DFT results

[r2SCAN molecular dynamics] Si2N2O, recoil event initiated on the oxygen sublattice, sinoite structure, axes c < b < a, bonded to 2 Si, 200-atom cell at 0 K, kicked about 3° off [100], 18° from pointing at a bonded neighbour, on a line that passes 0.5 Å from the Si atom 1.6 Å ahead (remark: this method missed its lab check in oxides): TDE for any surviving defect = 34.2 eV, displacement threshold T_d for generating any Frenkel pair = 34.2 eV